Calculated properties

Calculations on cubic LiMgPtIn (F4̄3m) with r2SCAN meta-GGA yield a phonon-limited resistivity at 300 K along the most conductive direction (r2SCAN) of 6.04 μΩ·cm, a resistivity ratio of the least conductive to the most conductive direction at the r2SCAN level of 1, an electrical resistivity due to phonon scattering at 77 K, calculated with Ziman's formula and the r2SCAN functional of 1.07 μΩ·cm, a temperature coefficient of the phonon-limited resistivity at 300 K in r2SCAN of 0.364 % per K, a τ_Drude (300 K, r2SCAN) of 14.2 fs and a r2SCAN plasma frequency of 7.55 eV.

Calculations on WNiP2 (P63/mmc) with r2SCAN meta-GGA yield a phonon-limited resistivity at 300 K along the most conductive direction (r2SCAN) of 21.33 μΩ·cm, a resistivity ratio of the least conductive to the most conductive direction at the r2SCAN level of 1.08, an electrical resistivity due to phonon scattering at 77 K, calculated with Ziman's formula and the r2SCAN functional of 3.27 μΩ·cm, a temperature coefficient of the phonon-limited resistivity at 300 K in r2SCAN of 0.38 % per K, a τ_Drude (300 K, r2SCAN) of 17.8 fs and a r2SCAN plasma frequency of 3.49 eV.

Calculations on tetragonal LaMgSiB₃ (I4/mmm) with r2SCAN meta-GGA yield a phonon-limited resistivity at 300 K along the most conductive direction (r2SCAN) of 11.24 μΩ·cm, a resistivity ratio of the least conductive to the most conductive direction at the r2SCAN level of 2.03, an electrical resistivity due to phonon scattering at 77 K, calculated with Ziman's formula and the r2SCAN functional of 1.53 μΩ·cm, a phonon-limited (1/ρ)(dρ/dT) at T = 300 K of 0.461 % per K, a τ_Drude (300 K, r2SCAN) of 27.0 fs and a r2SCAN plasma frequency of 3.66 eV.

Calculations on orthorhombic SrMg₄Sb (Cmcm) with r2SCAN meta-GGA yield a phonon-limited resistivity at 300 K along the most conductive direction (r2SCAN) of 12.80 μΩ·cm, a resistivity ratio of the least conductive to the most conductive direction at the r2SCAN level of 10.34, an electrical resistivity due to phonon scattering at 77 K, calculated with Ziman's formula and the r2SCAN functional of 2.91 μΩ·cm, a temperature coefficient of the phonon-limited resistivity at 300 K in r2SCAN of 0.363 % per K, a τ_Drude (300 K, r2SCAN) of 14.9 fs and a r2SCAN plasma frequency of 4.23 eV.

With r2SCAN meta-GGA, we obtain for cubic Laves phase NaAu₂ a phonon-limited resistivity at 300 K along the most conductive direction (r2SCAN) of 10.88 μΩ·cm, a resistivity ratio of the least conductive to the most conductive direction at the r2SCAN level of 1, an electrical resistivity due to phonon scattering at 77 K, calculated with Ziman's formula and the r2SCAN functional of 2.44 μΩ·cm, a temperature coefficient of the phonon-limited resistivity at 300 K in r2SCAN of 0.34 % per K, an electron mean free time in the Drude model at 300 K of 13.3 fs and a r2SCAN plasma frequency of 5.81 eV.

Calculations on inverse perovskite Sc₃InN with r2SCAN meta-GGA yield a phonon-limited resistivity at 300 K along the most conductive direction (r2SCAN) of 21.50 μΩ·cm, a resistivity ratio of the least conductive to the most conductive direction at the r2SCAN level of 1, a phonon-limited electrical resistivity at 77 K from the Ziman formula of 1.61 μΩ·cm, a temperature coefficient of the phonon-limited resistivity at 300 K in r2SCAN of 0.423 % per K, a τ_Drude (300 K, r2SCAN) of 25.8 fs and a r2SCAN plasma frequency of 2.97 eV.

Calculations on tetragonal Ir₂NbGa (I4/mmm) with r2SCAN meta-GGA yield a phonon-limited resistivity at 300 K along the most conductive direction (r2SCAN) of 15.74 μΩ·cm, a resistivity ratio of the least conductive to the most conductive direction at the r2SCAN level of 4.12, an electrical resistivity due to phonon scattering at 77 K, calculated with Ziman's formula and the r2SCAN functional of 5.95 μΩ·cm, a temperature coefficient of the phonon-limited resistivity at 300 K in r2SCAN of 0.351 % per K, a τ_Drude (300 K, r2SCAN) of 13.5 fs and a r2SCAN plasma frequency of 3.38 eV.

Calculations on PdSbTe (P213) with r2SCAN meta-GGA yield a phonon-limited resistivity at 300 K along the most conductive direction (r2SCAN) of 29.22 μΩ·cm, a resistivity ratio of the least conductive to the most conductive direction at the r2SCAN level of 1, an electrical resistivity due to phonon scattering at 77 K, calculated with Ziman's formula and the r2SCAN functional of 5.66 μΩ·cm, a temperature coefficient of the phonon-limited resistivity at 300 K in r2SCAN of 0.348 % per K, a τ_Drude (300 K, r2SCAN) of 12.2 fs and a r2SCAN plasma frequency of 3.71 eV.

Calculations on ScPdSn (F-43m) with r2SCAN meta-GGA yield a phonon-limited resistivity at 300 K along the most conductive direction (r2SCAN) of 31.24 μΩ·cm, a resistivity ratio of the least conductive to the most conductive direction at the r2SCAN level of 1, an electrical resistivity due to phonon scattering at 77 K, calculated with Ziman's formula and the r2SCAN functional of 5.14 μΩ·cm, a temperature coefficient of the phonon-limited resistivity at 300 K in r2SCAN of 0.36 % per K, a τ_Drude (300 K, r2SCAN) of 8.4 fs and a r2SCAN plasma frequency of 4.32 eV.

Calculations on antiperovskite La₃AlN (Pm3̄m) with r2SCAN meta-GGA yield a phonon-limited resistivity at 300 K along the most conductive direction (r2SCAN) of 40.89 μΩ·cm, a resistivity ratio of the least conductive to the most conductive direction at the r2SCAN level of 1, an electrical resistivity due to phonon scattering at 77 K, calculated with Ziman's formula and the r2SCAN functional of 7.16 μΩ·cm, a temperature coefficient of the phonon-limited resistivity at 300 K in r2SCAN of 0.36 % per K, a τ_Drude (300 K, r2SCAN) of 11.2 fs and a r2SCAN plasma frequency of 3.27 eV.

Calculations on hexagonal ZrP (P63/mmc) with r2SCAN meta-GGA yield a phonon-limited resistivity at 300 K along the most conductive direction (r2SCAN) of 25.46 μΩ·cm, a resistivity ratio of the least conductive to the most conductive direction at the r2SCAN level of 1.74, an electrical resistivity due to phonon scattering at 77 K, calculated with Ziman's formula and the r2SCAN functional of 3.49 μΩ·cm, a temperature coefficient of the phonon-limited resistivity at 300 K in r2SCAN of 0.39 % per K, a τ_Drude (300 K, r2SCAN) of 16.0 fs and a r2SCAN plasma frequency of 3.21 eV.

With r2SCAN meta-GGA, we obtain for tetragonal MgPt₅Se (P4/mmm) a phonon-limited resistivity at 300 K along the most conductive direction (r2SCAN) of 23.32 μΩ·cm, a resistivity ratio of the least conductive to the most conductive direction at the r2SCAN level of 1.22, a phonon-limited electrical resistivity at 77 K from the Ziman formula of 4.96 μΩ·cm, a temperature coefficient of the phonon-limited resistivity at 300 K in r2SCAN of 0.347 % per K, a τ_Drude (300 K, r2SCAN) of 18.3 fs and a r2SCAN plasma frequency of 3.29 eV.

With r2SCAN meta-GGA, we obtain for tetragonal YAgAl₃ (I4̄m2) a phonon-limited resistivity at 300 K along the most conductive direction (r2SCAN) of 11.52 μΩ·cm.

With r2SCAN meta-GGA, we obtain for hexagonal CaTaB₄ (P6/mmm) a phonon-limited resistivity at 300 K along the most conductive direction (r2SCAN) of 15.10 μΩ·cm, a resistivity ratio of the least conductive to the most conductive direction at the r2SCAN level of 2.24, an electrical resistivity due to phonon scattering at 77 K, calculated with Ziman's formula and the r2SCAN functional of 1.16 μΩ·cm, a temperature coefficient of the phonon-limited resistivity at 300 K in r2SCAN of 0.504 % per K, a τ_Drude (300 K, r2SCAN) of 12.6 fs and a r2SCAN plasma frequency of 4.58 eV.

Calculations on ThSe (Pm-3m) with r2SCAN meta-GGA yield a phonon-limited resistivity at 300 K along the most conductive direction (r2SCAN) of 5.75 μΩ·cm.

With r2SCAN meta-GGA, we obtain for hexagonal KBaAu₄ (P6/mmm) a phonon-limited resistivity at 300 K along the most conductive direction (r2SCAN) of 14.81 μΩ·cm, a resistivity ratio of the least conductive to the most conductive direction at the r2SCAN level of 3.73, an electrical resistivity due to phonon scattering at 77 K, calculated with Ziman's formula and the r2SCAN functional of 4.50 μΩ·cm, a temperature coefficient of the phonon-limited resistivity at 300 K in r2SCAN of 0.34 % per K, an electron mean free time in the Drude model at 300 K of 14.6 fs and a r2SCAN plasma frequency of 4.14 eV.